DFT results

NaNO [P2₁/c] was studied in r²SCAN, where its average electron effective mass equals 6.40 m₀.
Within r²SCAN, ScHf₂ZrAs₄ [P2/m] is found to have a CIELAB lightness L* of 66, a CIELAB a* (+ red, − green) of 0.00, a b* of -2 and a colour coordinate C* (CIELAB) of 2.